a 4-atom Mn cluster on bare wurtzite ZnO(10-10) (lowest flat-lying form) was studied in r²SCAN+rVV10 (remark: the flat form isn't level), where its r_min(Mn-Mn) within the cluster equals 2.55 Å, its shortest distance to a surface O atom equals 1.94 Å, its cluster net charge from Bader analysis equals 1.87 e, its μ_spin(cluster), Hirshfeld equals 0.2 Bohr magnetons and its binding energy of the cluster to the surface, relative to the free cluster in the same frozen geometry (positive if bound) equals 7.48 eV.
Within r²SCAN+rVV10, Mn5/Mo(110) (lowest-energy 2D structure, lying flat) is found to have a r_min(Mn-Mn) within the cluster of 2.75 Å, a shortest distance to a surface Mo atom of 2.56 Å, a cluster net charge from Bader analysis of 0.76 e, a μ_spin(cluster), Hirshfeld of 4.5 Bohr magnetons and a binding energy of the cluster to the surface, relative to the free cluster in the same frozen geometry (positive if bound) of 13.47 eV.
a supported Mn_6 cluster on bare RuO2(110) (lowest-energy 3D or upright configuration) was studied in PBEsol (remark: the slab's magnetism may be an artefact), where its r_min(Mn-Mn) within the cluster equals 2.25 Å, its shortest distance to a surface O atom equals 1.77 Å, its cluster net charge from Bader analysis equals 3.93 e, its μ_spin(cluster), Hirshfeld equals 1.9 Bohr magnetons and its binding energy of the cluster to the surface, relative to the free cluster in the same frozen geometry (positive if bound) equals 15.89 eV.